Calculated properties

With r2SCAN with semicore states, we obtain for an O atom (bonded to 1 In, 1 Ga and 1 Zn at 1.85 to 2.09 Å) in underdense amorphous InGaZnO4 of density 4.75 g/cm³ (defect-free, quenched sample 6) (remark: such values missed their lab check; a learned potential made the glass; the sign means little, as η is near 1) a ¹⁷O NMR quadrupolar coupling parameter C_Q of -4.02 MHz.